Computed values

| formula | space group | system | theory | calculated band gap Eg [eV] |
|---|---|---|---|---|
| UPtIn | P-62m | - | optB88-vdW | 0.00 |
| tetragonal Hg3SnSe4 | I-42m | - | r2SCAN+D3(BJ)-ATM+SOC | 0.29 |
| HfPd2Si2 | I4/mmm | (100) surface, 7.8 Å film | hybrid DFT (HSE06) | 0.00 |
| monoclinic PdTi5 | P2/m | - | hybrid DFT (HSE06) | 0.00 |
| rhombohedral InSbTe2 | R-3m | - | hybrid DFT (HSE06) | 0.00 |
| ZrTiTa3Si4 | P21 | - | hybrid DFT (HSE06) | 0.00 |
| tetragonal ordered Mg0.4Hg0.6Te0.8Se0.2 | I-4m2 | - | hybrid DFT (HSE06) | 0.71 |
| SrCu3 | P63/mmc | - | hybrid DFT (HSE06) | 0.00 |
| MoAl4 | I4/m | (100) surface, 6.5 Å film | HISS | 0.00 |
| Sr5Mg | P-62m | (10-10) surface, 12.1 Å film | BLYP | 0.00 |
| rhombohedral PtNi4U | R3m | - | HISS | 0.00 |
| BaIrRhGa5 | C2/m | - | vdW-DF3-opt2 | 0.00 |
| Na2Nb2Se3S | P3m1 | (11-20) surface, 5.2 Å film | HISS | 0.99 |
| monoclinic HgCsFCl2 | P21/m | - | sX-LDA | 3.68 |
| HfZrTiS6 | Cm | - | HSE12s | 1.44 |
| tetragonal Ru2MnMo3 | P4/mmm | - | HISS | 0.00 |
| AgH3NBr | P21/m | (010) surface, 14.8 Å film | DFT (r2SCAN) | 2.77 |
| HfPt2Si2 | I4/mmm | (100) surface, 7.9 Å film | hybrid DFT (HSE06) | 0.00 |
| (11-20) rhombohedral NiFe3Mn surface | R3m | 4.8 Å slab | hybrid DFT (HSE06) | 0.00 |
| MoRu6 | - | (001) film, about 12 Å thick ({210} on the underlying cubic axes), with Fe for the outermost Ru | DFT (PBEsol) | 0.00 |
| BeZn3Te2S2 | Cmm2 | - | hybrid DFT (HSE06) | 2.08 |
| orthorhombic W2MoNb | Imm2 | - | hybrid DFT (HSE06) | 0.00 |
| Cd4HgO5 | I4/m | - | DFT (r2SCAN) | 0.00 |
| La3Pt2NiSn3 | P-62m | (10-10) surface, 6.6 Å film | HSEsol | 0.00 |